Computed values

Task: estimate the HSE06 result for the W_Si defect in 4H-SiC (4H polytype, charge -1, spin 3/2, on the hexagonal site of Si, about C3v symmetry, nucleus: C with 4 Si at 1.88 to 1.91 Å, 4.74 Å from the atom with the most spin, mean of 3 alike).
Answer: isotropic ¹³C hyperfine coupling a 11.5 MHz, axial ¹³C hyperfine coupling b (A∥ = a + 2b) 0.58 MHz, net spin on the atom (in its Voronoi cell) 0.021 electrons, net s spin on the atom (in its PAW sphere) 0.005 electrons and net p spin on the atom (in its PAW sphere) 0.008 electrons

Q: What does PBEsol give for the Σ = 3 [11̄0] (221̄)//(001) asymmetrical tilt boundary in NaCl-type MgO (remark: from thin grains and few k-points, so it can be tenths of an eV off; the two grains' band edges are offset, which narrows the gap)?
A: The highest occupied level relative to the bulk valence band maximum is -0.04 eV and the lowest empty level relative to the bulk conduction band minimum is -0.98 eV.

Task: estimate the r2SCAN-D4//ωB97X-D3(BJ) result for the gas-phase electron-impact dissociative ionization MoH₂F₃ + e⁻ → MoH₂F₂⁺ (rearranged) + F + 2e⁻ (remark: not checked against measurements).
Answer: thermochemical threshold energy at 0 K 13.56 eV

Task: estimate the r2SCAN+rVV10 result for Ti-doped t-HfO₂ (P42/nmc, 9.38% Ti on cation sites) (stress-free, Hf₂₉Ti₃O₆₄ SQS supercell, one configuration) (remark: the tetragonal cell is distorted, and is tetragonal only on average).
Answer: effective coordination number of Ti 4.4, mean bond length of Ti 1.885 Å, effective coordination number of Hf 6.5, mean bond length of Hf 2.126 Å, effective coordination number of O 3.1 and mean bond length of O 2.098 Å

Q: What does HSE06 give for the Zr_Zn defect in ZnO (remark: a further charge may be stable)?
A: The highest stable charge is 2 e and the lowest stable charge is 0.00 e.

Task: estimate the r2SCAN+rVV10 result for the Cr(001)/P4mm-PbTiO₃(001)/Cr(001) junction in short circuit (17 cation planes thick, ending in TiO2, bcc Cr strained to fit the film, abrupt single-domain model, planes counted from the interface that the polarization points away from) (remark: not checked against measurements).
Answer: mean cation Bader charge in cation plane 1 2.16 e, mean cation Bader charge in cation plane 2 1.43 e, mean cation Bader charge in cation plane 3 2.30 e, mean cation Bader charge in cation plane 4 1.43 e, mean cation Bader charge in cation plane 5 2.30 e and mean cation Bader charge in cation plane 6 1.43 e

Task: estimate the PBEsol on HSE06 geometries result for a nearest-neighbor Vac_O–Vac_O pair in sinoite (Si₂N₂O) (charge +1, spin 1/2, about Cs symmetry, nucleus: Si with 1 O at 1.63 Å and 3 N at 1.71 to 1.76 Å, 2.94 Å from the atom with the most spin, mean of 2 alike) (remark: this charge is never the stable one).
Answer: net spin on the atom (in its Voronoi cell) 0.004 electrons

Q: What does rev-vdW-DF2 give for adsorbed NH on the Co/Si-terminated (100) surface of CoSi (surface cell area 1.17 nm²)?
A: The work function (0.9 per nm²) is 4.52 eV, the mean Bader charge per adsorbate (0.9 per nm²) is -1.36 e, the work function (3.4 per nm²) is 3.87 eV, the mean Bader charge per adsorbate (3.4 per nm²) is -1.31 e, the work function (5.1 per nm²) is 3.50 eV and the mean Bader charge per adsorbate (5.1 per nm²) is -1.29 e.